First-principles data

Compound	Space group	Functional	Result
monoclinic Ti6C5F	C2/m, no. 12	r²SCAN	ε2^inter(0.5 eV) 32; ε2^inter(0.75 eV) 21; ε2^inter(1 eV) 15; ε2^inter(1.25 eV) 11; ε2^inter(1.5 eV) 11; ε2^inter(2 eV) 11
trigonal La-Co-Pd compound La6Co2Pd	P-31m, no. 162	r2SCAN+rVV10	ε2^inter(0.5 eV) 64; ε2^inter(0.75 eV) 45; ε2^inter(1 eV) 40; ε2^inter(1.25 eV) 34; ε2^inter(1.5 eV) 23; ε2^inter(2 eV) 15
Ti	Fmmm	r²SCAN	ε2^inter(0.5 eV) 65; ε2^inter(0.75 eV) 35; ε2^inter(1 eV) 28; ε2^inter(1.25 eV) 22; ε2^inter(1.5 eV) 24; ε2^inter(2 eV) 12
La2Ni5Zn2	R-3m	r²SCAN	ε2^inter(0.5 eV) 90; ε2^inter(0.75 eV) 66; ε2^inter(1 eV) 46; ε2^inter(1.25 eV) 42; ε2^inter(1.5 eV) 32; ε2^inter(2 eV) 20
tetragonal Y-Mg-Pt compound YMg2Pt9	P4/mmm, no. 123	r²SCAN	ε2^inter(3 eV) 14; ε2^inter(5 eV) 7.8
monoclinic Au-In-Al compound Au8InAl2	C2/m, no. 12	r²SCAN	ε2^inter(3 eV) 9.4; ε2^inter(5 eV) 4.5
orthorhombic Hf-Pd compound Hf3Pd	Cmcm, no. 63	r²SCAN	ε2^inter(3 eV) 15; ε2^inter(5 eV) 8.8
cubic V6PtSi (vanadium platinum silicide)	Pm-3, no. 200	r²SCAN	ε2^inter(3 eV) 18; ε2^inter(5 eV) 9.7
hexagonal La-Pt-Zn-In compound La3Pt2ZnIn3	P-62m, no. 189	r²SCAN	ε2^inter(3 eV) 12; ε2^inter(5 eV) 7.2
YRhGa	Pnma	r²SCAN	ε2^inter(3 eV) 15; ε2^inter(5 eV) 7.3
orthorhombic Hf-Cu-Ga compound Hf4CuGa3	Pmm2, no. 25	r²SCAN	ε2^inter(3 eV) 9.2; ε2^inter(5 eV) 9.5
TaNb6Pt	Amm2	r²SCAN	ε2^inter(0.5 eV) 129; ε2^inter(0.75 eV) 105; ε2^inter(1 eV) 86; ε2^inter(1.25 eV) 57; ε2^inter(1.5 eV) 40; ε2^inter(2 eV) 26
orthorhombic NaPd3Si2 (sodium palladium silicide)	Imm2, no. 44	r²SCAN	ε2^inter(3 eV) 9.4; ε2^inter(5 eV) 6.3
rhombohedral AgAuF2 (silver gold fluoride)	R-3m, no. 166	r²SCAN	ε2^inter(0.5 eV) 0.00; ε2^inter(0.75 eV) 0.00; ε2^inter(1 eV) 0.00; ε2^inter(1.25 eV) 0.06; ε2^inter(1.5 eV) 0.24; ε2^inter(2 eV) 0.30
NaLiBaSn	F-43m	r²SCAN	ε2^inter(3 eV) 13; ε2^inter(5 eV) 3.9
tetragonal Y-Pt-Zn-Al compound YPtZnAl2	I4mm, no. 107	r²SCAN	ε2^inter(3 eV) 11; ε2^inter(5 eV) 8.0
tetragonal La2SnSe (lanthanum tin selenide)	I41/amd, no. 141	r2SCAN+rVV10	ε2^inter(3 eV) 8.4; ε2^inter(5 eV) 8.0
Sr3Au2Ge4	C2/m	r²SCAN	ε2^inter(0.5 eV) 22; ε2^inter(0.75 eV) 31; ε2^inter(1 eV) 22; ε2^inter(1.25 eV) 18; ε2^inter(1.5 eV) 14; ε2^inter(2 eV) 14
Mg4Pd3Cu	R-3m	r²SCAN	ε2^inter(0.5 eV) 44; ε2^inter(0.75 eV) 11; ε2^inter(1 eV) 4.7; ε2^inter(1.25 eV) 2.9; ε2^inter(1.5 eV) 2.3; ε2^inter(2 eV) 4.3
monoclinic La-Ir-Pt compound La3IrPt2	C2/m, no. 12	r²SCAN	ε2^inter(3 eV) 12; ε2^inter(5 eV) 9.6
Sc2Pt2Ga3Si	Cm	r²SCAN	ε2^inter(3 eV) 15; ε2^inter(5 eV) 9.5
La6SbAs3P2	C2/m	r2SCAN+rVV10	ε2^inter(0.5 eV) 8.7; ε2^inter(0.75 eV) 11; ε2^inter(1 eV) 9.9; ε2^inter(1.25 eV) 9.1; ε2^inter(1.5 eV) 8.7; ε2^inter(2 eV) 8.1
hexagonal Ni3C (nickel carbide)	P6322, no. 182	r²SCAN	ε2^inter(3 eV) 14; ε2^inter(5 eV) 7.7
cubic Hf4BN3	Pm-3m, no. 221	r²SCAN	ε2^inter(3 eV) 6.3; ε2^inter(5 eV) 7.1